PBE+D4 run on MgCl2, sheet, two layers, turned 180°, Cl over Cl finished: theoretical E_gap = 5.9 eV
PET-OMat-S (machine-learned potential) run on monoclinic Pt2NiPdGe4 in Pm, m/n superlattice, m = 1, n = 1 finished: bulk modulus B_0 = 131 GPa
PBEsol run on tetragonal VWFe4Al2 in P4/mmm, m/n superlattice, m = 1, n = 1 finished: D_calc = 9.111 g/cc, average nearest-neighbor distance = 2.469 angstrom, unit-cell edge length a = 4.041 angstrom, lattice parameter c = 5.716 angstrom, mean separation ⟨d⟩ between vanadium and its 8 closest neighbors = 2.463 angstrom, mean separation ⟨d⟩ between tungsten and its 8 closest neighbors = 2.487 angstrom
MACE-MPA-0 (machine-learned potential) run on LaYSc2O6 in P-3m1, 1 + 1 superlattice finished: mean atomic volume = 15 Å³/atom